DFT results

1. amorphous InGaZnO4, O atom (bonded to 2 Ga and 1 Zn; 2.76 Å from the defect) at an O vacancy holding one H (charge -1; as H on metal; the missing O was bonded to 2 Ga and 1 Zn; nearest metals Ga at 1.9 Å, Zn at 2.5 Å, Ga at 2.9 Å, Ga at 3.1 Å and In at 3.6 Å): r²SCAN (remark: such values missed their lab check; a learned potential made the glass; metals trap two of the electrons, and in HSE06 such forms are almost never as stable as charge +1; includes a lasting rearrangement of the glass) electric quadrupole coupling constant C_Q of the O-17 nucleus 5.49 MHz, asymmetry η$_Q$ of the quadrupole coupling tensor 0.07
2. zinc-blende SiGe, W at the Si position, ordered-alloy cell, N↑ − N↓ equivalent to 2 μB with defect charge 0 and 1 μB with defect charge -1: DD-r2SCAN (remark: the same atoms are lower as another defect; the spin is unsure; such values missed their lab check) relaxation energy in charge state 0, from the equilibrium geometry of charge state -1 0.05 eV, electron–phonon coupling strength (Huang–Rhys factor) in charge state 0, from the geometry of charge state -1 2.0, effective mode energy in charge state 0, one-dimensional 0/-1 configuration coordinate 24 meV, relaxation energy in charge state -1, from the equilibrium geometry of charge state 0 0.05 eV, electron–phonon coupling strength (Huang–Rhys factor) in charge state -1, from the geometry of charge state 0 2.0, effective mode energy in charge state -1, one-dimensional 0/-1 configuration coordinate 25 meV
3. AlBr$_2$I* → AlBr$_2$* + I* on the Al-terminated Al$_3$Ti(110) surface: harmonic transition-state theory on rev-vdW-DF2 (remark: this method missed its lab check on barriers; no saddle was found on the path) log10(k$_1$/s⁻¹), forward step, T = 200 °C 12.9, log10(k$_1$/s⁻¹), forward step, T = 300 °C 13.0, log10(k$_1$/s⁻¹), forward step, T = 400 °C 13.1, log10 of the site-normalized backward rate constant in s⁻¹ at unit coverages, 300 °C 12.6, base-10 logarithm of the reactive sticking coefficient at 300 °C 0.0
4. monoclinic hafnium oxide, Hf self-interstitial, charge +2, atom: O with 4 Hf at 2.11 to 2.22 Å, 2.1 Å from the defect: PBEsol ΔSCF on r2SCAN geometries (remark: such values missed their lab check) O 1s core-level shift relative to the same site in the perfect crystal 0.85 eV, O 1s XPS chemical shift vs. the mean of all oxygen sites in the defect-free crystal 0.61 eV
5. first transition state (TS1) for breaking the Si-N bond of the Si3N4 model cluster Si(NH$_2$)$_2$F-NH$_2$ with H$_3$PO$_4$ in water, 3 further explicit waters, etchant at 1 mol/L, associative path; at this point: Si-O forms: B3LYP-D4/C-PCM Si–N(leaving group) distance 1.836 Å, imaginary-mode frequency ν$_i$ (magnitude) 37 cm⁻¹, bond-forming Si–O distance 3.056 Å, bond angle between the attacking and departing groups 84 deg
6. bare TiN(100), ordered monolayer of the carboxylic acid C11H5F17O2 (R-COOH → RCOO* + ½ H2, R = 1H,1H,2H,2H-perfluorodecyl), 2.8 molecules per nm², 1 per cell: rev-vdW-DF2 number of tail bonds in the gauche conformation 0 per cell, number of adsorbate–surface bonds averaged over the molecules 2 per molecule, average length of the bonds between the molecule's oxygen and surface titanium 2.08 Å
7. clean Si(001)-2×1, band of the scissor of GeH2 bonded to Ge and Si (mixed with the scissor of GeH2 bonded to Ge; one mode per cell) at the reacting site after the step Ge2H6(g) → Ge2H5* + H* (at neighbouring atoms of two dimers in one row (bare Si and bare Si)), 2.4 nm² cell: rev-vdW-DF2 (remark: the product may have lower forms) harmonic frequency 812 cm⁻¹
8. α-cristobalite SiO$_2$(101) surface with 4.9 single silanol groups per nm², N atom (in C12H34HfN4; bonded to 2 C and Hf; one of 2 alike) of reacted Hf(NEtMe)4 (turned into C12H34HfN4 (with H2 from the slab, on O)), surface concentration Γ = 0.61 nm⁻²: r2SCAN ΔSCF on r2SCAN+rVV10 geometries (remark: its lab check passed, but had no case like this; other products may be lower) N 1s core ionization energy (relative to the vacuum level of the surface with no adsorbate, calibrated using one experimental peak) 403.81 eV
9. the reaction SiI* + H* → HI* + Si* on Ru/Si-terminated CsCl-type RuSi(110): rev-vdW-DF2 (remark: not checked against measurements) ΔE of reaction with adsorbates at infinite separation 1.18 eV
10. Sb4/Ti(0001), best structure from the search, no reaction with the substrate: RPBE (remark: the same calculation in r2SCAN+rVV10 missed its lab check; the slab's magnetism may be an artefact) binding energy per atom relative to isolated adatoms (positive = bound) -0.10 eV, energy required to detach a single atom from the cluster onto the bare surface as an isolated adatom -0.20 eV, binding energy per atom relative to free atoms (positive = bound) 3.86 eV, energy to split into supported clusters of 2 and 2 atoms -0.24 eV
11. added Li atom in a-Sc$_2$O$_3$, charge q = +1, average of all cells: RPA on r2SCAN's orbitals (remark: not checked against measurements; a learned potential made the glass; from 1 of 2 cells) Δ(migration barrier) vs r2SCAN, 10 Å from the lowest-energy site 0.06 eV
12. cubic IrAl [No. 221], O$_\text{i}$ migration, O$_2$ pressure of 1 bar, dilute limit assumed, compound phases excluded: RPBE + harmonic transition-state theory on rescaled r2SCAN geometries and vibrations (remark: not checked against measurements; the real crystal is probably full of vacancies, unlike this ideal one) log10 permeability in atoms/(m·s) at 100 °C -1.1, log10 permeability in atoms/(m·s) at 400 °C 7.3, log10 permeability in atoms/(m·s) at 800 °C 11.2
13. β-Si$_3$N$_4$(0001) bearing 6.0 NH$_2$ groups and 6.0 NH groups per nm², reaction N-Zr(C5H5)(NMe2)2* + NH3 → N-Zr(C5H5)(NH2)(NMe2)* + HNMe2 (co-reactant's ligand exchange; following N-H* + ZrCp(NMe2)3 → N-Zr(C5H5)(NMe2)2* + HNMe2; the grafted Zr is bonded to one NH of the surface), periodic surface cell, 1.50 nm²: transition-state theory on r2SCAN+rVV10 (remark: this method missed its lab check on barriers) log10 of the reaction rate per free site in s⁻¹ from the gas at 1 Torr and 100 °C -2.1, log10 of the reaction rate per free site in s⁻¹ from the gas at 1 Torr and 200 °C -1.2, log10 of the reaction rate per free site in s⁻¹ from the gas at 1 Torr and 300 °C -0.6, log10 of the reaction rate per free site in s⁻¹ from the gas at 1 Torr and 400 °C -0.2, log10 of the surface reaction rate constant in s⁻¹, starting from the adsorbed state, at 100 °C 5.0, log10 of the surface reaction rate constant in s⁻¹, starting from the adsorbed state, at 200 °C 6.8
14. rutile titanium dioxide [No. 136], Al at the Ti position, charge +1, spin 1, about Cs symmetry, nucleus: Ti with 6 O at 1.84 to 2.15 Å, 2.15 Å from the atom with the most spin, mean of 2 alike: HSE principal value of A(⁴⁷Ti) with the smallest magnitude 1.27 MHz, intermediate-magnitude principal value of the ⁴⁷Ti hyperfine tensor 1.45 MHz, ⁴⁷Ti principal hyperfine coupling constant (largest in magnitude) 1.55 MHz, core spin-polarisation contribution to the ⁴⁷Ti Fermi contact term -0.47 MHz
15. H-transfer step from adsorbed CCHCH$_2$CC to the Ru(0001) surface, CCHCH$_2$CC* → CCHCHCC* + H*: optB88-vdW//rev-vdW-DF2 (remark: not checked against measurements) ΔE of reaction with adsorbates at infinite separation -0.12 eV
16. surface reaction MoF$_6$(ads) + BH$_2$(ads) → MoF$_5$(ads) + BH$_2$F(ads) on Mo(110): harmonic transition-state theory on rev-vdW-DF2 (remark: this method missed its lab check on barriers; an adsorbed state has a lower form, perhaps behind a barrier; the path may rise further; a lower minimum lies just before the saddle; only an estimate, as no saddle converged; further bonds break past the saddle) log10 of the forward rate constant in s⁻¹ at 200 °C, per site at unit coverages 10.8, log10 of the forward rate constant in s⁻¹ at 300 °C, per site at unit coverages 11.2, log10 of the forward rate constant in s⁻¹ at 400 °C, per site at unit coverages 11.4